DFT results

Within r2SCAN+rVV10, the Pt(111)/wz-AlN(0001)/Pt(111) heterostructure under short-circuit conditions (8 cation planes thick, fcc Pt strained to fit the film, abrupt single-domain model, with 1/3 H added for each outermost cation at its top interface, polarized toward the top interface) (remark: not checked against measurements; an electrode reconstructed) is found to have an out-of-plane zero-field polarization of the structure in the film's middle (counted from the layered hexagonal structure) of 135.0 μC/cm², an electric displacement field in the film's middle of 134.7 μC/cm² and an out-of-plane strain in the film's middle (relative to the bulk at the same in-plane lattice) of 0.1 %.

the V(111)/Pca2_1-ZrO₂(111)/V(111) junction in short circuit (monodomain film of 6 cation layers, body-centered cubic vanadium strained to match it, abrupt interfaces, cubic fluorite as the nonpolar reference) was studied in r2SCAN+rVV10 (remark: not checked against measurements; an electrode reconstructed), where its out-of-plane zero-field polarization of the structure in the film's middle (counted from cubic fluorite) equals 33.4 μC/cm², its electric displacement field in the film's middle equals 33.9 μC/cm² and its out-of-plane strain in the film's middle (relative to the bulk at the same in-plane lattice) equals 0.2 %.

Within r2SCAN+rVV10, a shorted capacitor of wurtzite Al0.67Sc0.33N (0001) between Ti-ended TiN(111) electrodes (8 cation planes thick, ordered alloy with zigzag chains of the rarer cation, rock-salt TiN strained to fit the film, abrupt single-domain model, with Ru in place of the metal of the electrode's first plane at its top interface, polarized toward the top interface) (remark: not checked against measurements; the electrode is strained by up to 5.6%) is found to have an out-of-plane zero-field polarization of the structure in the film's middle (counted from the layered hexagonal structure) of 112.0 μC/cm², an electric displacement field in the film's middle of 115.2 μC/cm² and an out-of-plane strain in the film's middle (relative to the bulk at the same in-plane lattice) of 0.6 %.

Within r2SCAN+rVV10, a shorted parallel-plate capacitor made of (0001)-oriented WZ AlN and (111)-oriented, titanium-terminated TiN electrodes (8 cation planes thick, rock-salt TiN strained to fit the film, abrupt single-domain model, with 1 N added for each outermost cation at its top interface, polarized toward the top interface) (remark: not checked against measurements) is found to have an out-of-plane zero-field polarization of the structure in the film's middle (counted from the layered hexagonal structure) of 137.7 μC/cm², an electric displacement field in the film's middle of 139.8 μC/cm², an out-of-plane strain in the film's middle (relative to the bulk at the same in-plane lattice) of 0.3 % and a mean out-of-plane polar cation-anion offset in the bulk of 0.59 Å.

Within r2SCAN+rVV10, a ferroelectric o-phase (Pca21) Hf₀.₅Zr₀.₅O₂ (001) layer between two grounded Ti (0001) contacts (tFE = 8 cation layers, ordered cations, hcp-Ti strained to the FE lattice, abrupt monodomain model, P vs. cubic fluorite) (remark: not checked against measurements; the film became distorted at an interface) is found to have an out-of-plane zero-field polarization of the structure in the film's middle (counted from cubic fluorite) of 50.4 μC/cm², an electric displacement field in the film's middle of 49.1 μC/cm², an out-of-plane strain in the film's middle (relative to the bulk at the same in-plane lattice) of 0.2 % and a mean out-of-plane polar cation-anion offset in the bulk of 0.29 Å.

Within r2SCAN+rVV10, a shorted parallel-plate capacitor made of (0001)-oriented WZ Al₀.₈₆Sc₀.₁₄N and (111)-oriented, niobium-terminated NbN electrodes (8 cation layers, ordered alloy whose minority cations form zigzag chains, rocksalt NbN pseudomorphic to the film, single ferroelectric domain, abrupt junctions) (remark: not checked against measurements) is found to have an out-of-plane zero-field polarization of the structure in the film's middle (counted from the layered hexagonal structure) of 127.4 μC/cm², an electric displacement field in the film's middle of 130.1 μC/cm², an out-of-plane strain in the film's middle (relative to the bulk at the same in-plane lattice) of 0.4 % and a mean out-of-plane polar cation-anion offset in the bulk of 0.56 Å.

a tetragonal BaTiO₃(001) thin film (space group P4mm) with platinum (001) top and bottom electrodes shorted together (17 cation planes (BaO termination), fcc Pt in-plane strained to match the film, abrupt single-domain, top-side terminal cations entirely replaced by Ca, P down with the top interface on its tail side) was studied in r2SCAN+rVV10 (remark: not checked against measurements), where its out-of-plane zero-field polarization of the structure in the film's middle equals 36.8 μC/cm², its electric displacement field in the film's middle equals 37.1 μC/cm², its out-of-plane strain in the film's middle (relative to the bulk at the same in-plane lattice) equals 0.3 % and its mean out-of-plane polar cation-anion offset in the bulk equals 0.14 Å.

a shorted capacitor of polar (Pca21) ZrO2 (001) between Ti-ended TiN(111) electrodes (8 cation planes thick, rock-salt TiN strained to fit the film, abrupt single-domain model, polarization counted from cubic fluorite, with 1/2 O removed and 1/2 N added for each outermost cation at its top interface, polarized toward the top interface) was studied in r2SCAN+rVV10 (remark: not checked against measurements; a band edge is near the Fermi level in r2SCAN+rVV10, so carriers may spill into the film), where its out-of-plane zero-field polarization of the structure in the film's middle (counted from cubic fluorite) equals 45.2 μC/cm² and its electric displacement field in the film's middle equals 43.4 μC/cm².

Within r2SCAN+rVV10, a RuAl(110)/FE-Hf₀.₅Zr₀.₅O₂(001) (Pca2_1)/RuAl(110) junction at zero bias (short circuit) (N = 8 cation planes, ordered alloy, CsCl-type RuAl electrodes strained to the film, abrupt, single domain, P zero in cubic fluorite, 1/2 extra F per outermost cation at the top interface, P pointing toward the bottom interface) (remark: not checked against measurements) is found to have an out-of-plane zero-field polarization of the structure in the film's middle (counted from cubic fluorite) of 56.4 μC/cm², an electric displacement field in the film's middle of 56.9 μC/cm², an out-of-plane strain in the film's middle (relative to the bulk at the same in-plane lattice) of -0.2 % and a mean out-of-plane polar cation-anion offset in the bulk of 0.29 Å.

a shorted capacitor of wurtzite Zn0.67Mg0.33O (0001) between B-ended ZrB2(0001) electrodes (8 cation planes thick, ordered alloy with zigzag chains of the rarer cation, AlB2-type ZrB2 strained to fit the film, abrupt single-domain model) was studied in r2SCAN+rVV10 (remark: not checked against measurements; carriers spilled into the film in r2SCAN+rVV10, so barriers and fields reflect a pinned band edge, not the interface), where its out-of-plane zero-field polarization of the structure in the film's middle (counted from the layered hexagonal structure) equals 88.4 μC/cm² and its electric displacement field in the film's middle equals 93.0 μC/cm².

a shorted capacitor of polar (Pca21) ZrO2 (001) between B-ended TiB2(0001) electrodes (8 cation planes thick, AlB2-type TiB2 strained to fit the film, abrupt single-domain model, polarization counted from cubic fluorite) was studied in r2SCAN+rVV10 (remark: not checked against measurements), where its out-of-plane zero-field polarization of the structure in the film's middle (counted from cubic fluorite) equals 62.9 μC/cm², its electric displacement field in the film's middle equals 64.7 μC/cm², its out-of-plane strain in the film's middle (relative to the bulk at the same in-plane lattice) equals -0.7 % and its mean out-of-plane polar cation-anion offset in the bulk equals 0.29 Å.

the Rh(111)/Pca2_1-Hf₀.₅Zr₀.₅O₂(111)/Rh(111) junction in short circuit (6 cation planes thick, ordered alloy, fcc Rh strained to fit the film, abrupt single-domain model, polarization counted from cubic fluorite, with 1/2 N added for each outermost cation at its top interface, polarized toward the top interface) was studied in r2SCAN+rVV10 (remark: not checked against measurements), where its out-of-plane zero-field polarization of the structure in the film's middle (counted from cubic fluorite) equals 36.2 μC/cm², its electric displacement field in the film's middle equals 37.0 μC/cm², its out-of-plane strain in the film's middle (relative to the bulk at the same in-plane lattice) equals -0.1 % and its mean out-of-plane polar cation-anion offset in the bulk equals 0.17 Å.

a shorted capacitor of wurtzite Zn0.67Mg0.33O (0001) between Ni-ended NiAl(001) electrodes (8 cation planes thick, ordered alloy with zigzag chains of the rarer cation, CsCl-type NiAl strained to fit the film, abrupt single-domain model) was studied in r2SCAN+rVV10 (remark: not checked against measurements; a band edge is near the Fermi level in r2SCAN+rVV10, so carriers may spill into the film), where its out-of-plane zero-field polarization of the structure in the film's middle (counted from the layered hexagonal structure) equals 84.0 μC/cm² and its electric displacement field in the film's middle equals 84.9 μC/cm².

(001)-oriented m-Hf₀.₅Zr₀.₅O₂ (P21/c) between two iridium (110) electrodes shorted to each other (8 cation planes thick, ordered alloy, clamped to the polar phase's lattice, twofold axis a along the polar phase's long axis, fcc Ir strained to fit the film, abrupt single-domain model) was studied in r2SCAN+rVV10 (remark: not checked against measurements), where its out-of-plane zero-field polarization of the structure in the film's middle (counted from cubic fluorite) equals 0.0 μC/cm², its electric displacement field in the film's middle equals 0.0 μC/cm² and its out-of-plane strain in the film's middle (relative to the bulk at the same in-plane lattice) equals 0.2 %.

a tetragonal BaTiO₃(001) thin film (space group P4mm) with iron (001) top and bottom electrodes shorted together (16 cation planes thick, ending in TiO2 below and BaO above, bcc Fe strained to fit the film, abrupt single-domain model, polarized away from the top interface, reached by spontaneous reversal from the opposite polarity) was studied in r2SCAN+rVV10 (remark: not checked against measurements; carriers spilled into the film in r2SCAN+rVV10, so barriers and fields reflect a pinned band edge, not the interface), where its out-of-plane zero-field polarization of the structure in the film's middle equals 32.7 μC/cm² and its electric displacement field in the film's middle equals 32.7 μC/cm².